formula, system, theory, remark, Bader charge of the reacting Mo atom at the transition state [e], Bader charge of the reacting Hf atom at the transition state [e], Bader charge of the reacting N atom at the transition state [e]
clean Mo(110), "reaction Hf(NMe2)4 → Hf(NMe2)3* + NMe2* (dissociative adsorption), slab model with a 1.12 nm² lateral cell", r²SCAN+rVV10, the saddle covers only a later part of the step, 0.31, 2.02, -1.19